{"formula": "ThSi2-type YSi2", "sg": "#141", "case": "T = 300 K", "xc": "r2SCAN", "ω at 50% κ_ph accumulation [cm⁻¹]": 73, "ω at 90% κ_ph accumulation [cm⁻¹]": 221}